Q: What does DD-RSH-CAM give for the point defect Br_S in PtP₂S₆ [C2] (crystallographic site 4c, frac. coords. [0.24, -0.0, 0.76])?
A: The transition level ε(+1/0) measured from the VBM is 0.85 eV, the transition level ε(+1/0) measured down from the CBM is 1.24 eV, the transition level ε(0/-1) measured from the VBM is 1.82 eV and the transition level ε(0/-1) measured down from the CBM is 0.27 eV.

Task: estimate the DFT-r2SCAN result for the SrSnTeO₆(112̄2) surface [P312] (O-terminated, with O beneath, from the bulk band edges).
Answer: ionization energy 7.7 eV

Task: estimate the r2SCAN+rVV10 with HSE06 band edges result for the point defect Co_Sn in Cs₂CdSn₃Se₈ [P2₁2₁2₁] (at (0.23, 0.43, 0.98) on Wyckoff site 4a, growth optimized to form this defect).
Answer: formation energy (charge +1, Fermi level at VBM) 1.21 eV, formation energy (charge 0, Fermi level at VBM) 1.65 eV, formation energy (charge -1, Fermi level at VBM) 2.52 eV and formation energy (charge -2, Fermi level at VBM) 4.20 eV

Task: estimate the r2SCAN+rVV10 with HSE06 band edges result for the point defect V_Si in stannite-type Cu₂ZnSiTe₄ (under the most favorable growth conditions for the defect).
Answer: formation energy (charge +2, Fermi level at VBM) 2.38 eV, formation energy (charge -1, Fermi level at VBM) 3.19 eV, formation energy (charge -2, Fermi level at VBM) 3.58 eV and formation energy (charge -4, Fermi level at VBM) 5.22 eV

Task: estimate the DFT-r2SCAN result for the point defect V_Mn⁰ in hauerite (MnS₂) [Pa3̄] (Mn-rich limit).
Answer: E_f (unrelaxed) 2.78 eV

Q: What does DFT-r2SCAN give for a substitutionally disordered alloy of NbN₀.₂₃₃S₀.₇₆₇ [P6̄m2]?
A: The ΔHf is -1.0 eV atom⁻¹.

Q: What does r2SCAN+rVV10 give for the SrAg₂SnSe₂S₂(201̄) surface [C2] (terminated by a half layer of Sr, with S beneath, from the bulk band edges)?
A: The ionization energy is 3.4 eV.

Q: What does DFT-r2SCAN give for the Cd₂OSe(102) surface [I4̄2d] (Cd-terminated, with Cd₂O₂Se₂ beneath, from the bulk band edges)?
A: The ionization energy is 5.8 eV.

Q: What does DFT-HSE06 give for NbS₂ [P6̄m2]?
A: The computed energy band gap of an isolated layer is 0.69 eV.

Task: estimate the DFT-r2SCAN result for the rocksalt CaS(210) surface (CaS-terminated, with CaS beneath, from the bulk band edges).
Answer: ionization energy 5.1 eV

Q: What does r2SCAN with HSE06 band edges give for the point defect S_O in aragonite (CaCO₃) (4c site (0.1, 0.25, 0.58), most favorable growth conditions for this defect) (remark: further charges may be stable)?
A: The defect formation energy E^f for a mid-gap Fermi level is 1.40 eV.

Task: estimate the r2SCAN+U result for the Ba₂CoSi₂O₇(110) surface [C2/c] (O-terminated, with O and Si beneath).
Answer: energy of the lowest unoccupied surface state below the CBM 0.58 eV and isotropic surface stress f (tensile positive) 0.7 N/m

Task: estimate the DFT-r2SCAN result for the ErPtZn(001) surface [Pnma] (Er-terminated, with Pt beneath).
Answer: E_surf 1.6 J/m²

Q: What does DFT-r2SCAN give for Cl on O's site next to interstitial H in monoclinic ZrO2 [P21/c]?
A: The pair binding energy ((Cl_O–Hᵢ)⁺² from Cl_O⁺¹ + Hᵢ⁺¹, > 0 is attractive) is 0.07 eV, the pair binding energy ((Cl_O–Hᵢ)⁰ from Cl_O⁺¹ + Hᵢ⁻¹, > 0 is attractive) is 0.44 eV and the pair binding energy ((Cl_O–Hᵢ)⁻¹ from Cl_O⁰ + Hᵢ⁻¹, > 0 is attractive) is 0.38 eV.

Q: What does r2SCAN+rVV10 with HSE06 band edges give for the point defect Li_Hg in HgInAsSe [R3m] (under the most favorable growth conditions for the defect)?
A: The formation energy (charge 0, Fermi level at VBM) is 1.14 eV and the formation energy (charge -1, Fermi level at VBM) is 1.16 eV.

Q: What does DFT-r2SCAN give for a dilute Cu solute in L12 FeNi3 [Pm-3m] (remark: it replaces Fe)?
A: The heat of solution ΔH_sol at the solubility limit is -0.01 eV and the volume change is -0.7 Å³ per solute atom.

Task: estimate the r2SCAN+rVV10 result for the C₈H₄N₄O₂Pb(111) surface [C222₁] (H-terminated, with N beneath, from the bulk band edges).
Answer: ionization energy 6.7 eV

Task: estimate the r2SCAN+U result for the BiCr₃(BO₃)₄(112̄3) surface [R32] (terminated by 2 O, with a half layer of O, B (out of BO) and 2 Cr beneath, from the bulk band edges).
Answer: CBM depth below vacuum 3.1 eV

Q: What does DFT-r2SCAN give for Mg_Zn-V_Zn in ZnO?
A: The pair binding energy ((Mg_Zn–V_Zn)⁺¹ from Mg_Zn⁰ + V_Zn⁺¹, > 0 is attractive) is -0.04 eV, the pair binding energy ((Mg_Zn–V_Zn)⁰ from Mg_Zn⁰ + V_Zn⁰, > 0 is attractive) is -0.03 eV, the pair binding energy ((Mg_Zn–V_Zn)⁻¹ from Mg_Zn⁰ + V_Zn⁻¹, > 0 is attractive) is -0.02 eV and the pair binding energy ((Mg_Zn–V_Zn)⁻² from Mg_Zn⁰ + V_Zn⁻², > 0 is attractive) is 0.00 eV.

Task: estimate the DFT-HSE06 result for the point defect Sn_C in diamond (C).
Answer: FWHM at 300 K of the luminescence from electron capture by a centre of charge +1 0.37 eV

Q: What does DFT-r2SCAN give for the (010) surface of Na2S2O7 [P-1] (ending in O over O and Na)?
A: The E_surf is 0.3 J/m².

Q: What does r2SCAN+rVV10 with HSE06 band edges give for the point defect As_S in Nb₂PS₁₀ [P2₁2₁2] (4c site (0.17, 0.11, 0.6), most favorable growth conditions for this defect)?
A: The defect formation energy E^f for a mid-gap Fermi level is 1.37 eV.

Task: estimate the r2SCAN+rVV10 result for the Sn₂(BF₄)F₃(101) surface [Pnma] (terminated by 2 F, with B beneath, from the bulk band edges).
Answer: CBM depth below vacuum 2.5 eV

Task: estimate the DFT-r2SCAN result for the point defect V_Co⁰ in BaCo₂Ge₂ [I4/mmm] (Co-rich limit).
Answer: E_f (unrelaxed) 1.01 eV and change in total magnetic moment 0.8 μ_B